Calculated properties

| Crystal | Space group | Case | Theory | Remark | Result |
|---|---|---|---|---|---|
| K3H2F | Immm | at 4.5 GPa | SG4 | - | static dielectric constant 6 |
| CdSn | Pm-3m | - | DFT-LDA | without LO-TO splitting | highest zone-center phonon 88 cm-1 |
| InS3Sb | Cmc21 | - | HISS | - | calculated band gap 1.4 eV |
| ScV3O4Br4 | Fmm2 | - | r²SCAN+D3(BJ) | - | formation energy -2.3 eV/atom |
| Sc2Se3 | Immm | -0.5% uniaxial strain along [010] | PET-OMat-S (machine-learned potential) | without LO-TO splitting | highest zone-center phonon 266 cm-1 |
| Nb8Se3Te | I4mm | - | r²SCAN+D3(BJ) | - | density 7.813 g/cm³; mean distance to the nearest neighbour 2.725 Å; lattice constant a 4.807 Å; lattice constant c 20.38 Å; mean distance from Se to its 5 nearest neighbours 2.689 Å; mean distance from Te to its 5 nearest neighbours 2.887 Å |
| SSn4Te3 | R-3m | - | DFT-LDA | - | elastic constant C44 53.07 GPa; Poisson's ratio (Hill average) 0.240; longitudinal speed of sound in a polycrystal 3.857 km/s; transverse speed of sound in a polycrystal 2.255 km/s; elastic Debye temperature 243.9 K |
| CuMo2NbRu2 | P4mm | - | GGA-PBEsol | - | density of states within about 0.2 eV of the Fermi level 1.010 states/eV per atom; shear modulus (Hill average) 92.84 GPa; Young's modulus (Hill average) 247.5 GPa; elastic constant C11 416.9 GPa; elastic constant C12 118.4 GPa; elastic constant C13 205.8 GPa |
| Mg6SrY | P4/mmm | - | HSE | - | volume 28 Å³/atom |
| As2B3Ga5N6 | P3m1 | - | WC | - | density of states within about 0.4 eV of the Fermi level 0.071 states/eV per atom |
| BrCa2Sb | P4/mmm | - | SOGGA | - | calculated band gap 0.0 eV |
| Al5Rh4Ru | P4/mmm | - | r²SCAN | - | resistivity from phonons at 300 K (in the basal plane) 5.413 μΩ cm; resistivity from phonons at 300 K (along c) 5.182 μΩ cm; electron-phonon coupling constant λ 0.107; electrons' mean free path at 300 K 46.25 nm |
| Hf2Se3TaTe3 | P3m1 | under biaxial strain of -4.5% in the (0001) plane, other dimensions fixed | r²SCAN | doubtful | density of states within about 0.2 eV of the Fermi level 0.407 states/eV per atom |
| Cl6Cs2InLi | P-3m1 | uniaxially strained by +1.5% along [1-100] | vdW-DF-cx | - | lowest optical phonon at the zone centre (negative if imaginary) 41.01 cm⁻¹ |
| BaFeRhP2 | I-4m2 | +1% uniaxial strain along [001], other dimensions held | GGA-PBEsol | - | density of states within about 0.2 eV of the Fermi level 0.444 states/eV per atom; energy relative to the unstrained cell 0.727 meV/atom; uniaxial stress, positive in tension 1.245 GPa |
| O3SrZn2 | Cmmm | - | r²SCAN | - | volume 14 Å³/atom |
| CdHgS2 | R3m | - | HSE | - | calculated band gap 1.1 eV |
| Ba2H2Se | I4/mmm | - | HSE | - | formation energy -1.2 eV/atom |
| HgSe4Zn3 | Amm2 | - | PET-MAD-S 1.6 (machine-learned potential) | - | volume 26 Å³/atom |
| Al2Ru | I4/mmm | - | GAM | - | volume 14 Å³/atom |
| Cu3In2Ni | P-3m1 | (10-10) in-plane biaxial strain of +2.4% | HSE | - | calculated band gap 0.0 eV |
| Au2BaSn | R-3m | - | HSE | - | volume 28 Å³/atom |
| half-Heusler ScAuSn | F-43m | at 4 GPa | HSEsol | - | calculated band gap 0.3 eV |
| Ba4Zn3HgAs4 | P1 | - | DFT-LDA | - | calculated band gap 0.4 eV |